Simulation summary

scalar-relativistic LDA gives a neutral Be atom interacting with a neutral Sn atom in vacuum (lowest potential curve found, separated-atom asymptote set to zero) (remark: not checked against measurements) an interaction energy at a separation of 0.4 Å of 808.3 eV, an interaction energy at a separation of 0.45 Å of 597.2 eV, an interaction energy at a separation of 0.5 Å of 454.2 eV, an interaction energy at a separation of 0.6 Å of 271.1 eV, an interaction energy at a separation of 0.7 Å of 162.6 eV and an interaction energy at a separation of 0.8 Å of 99.72 eV.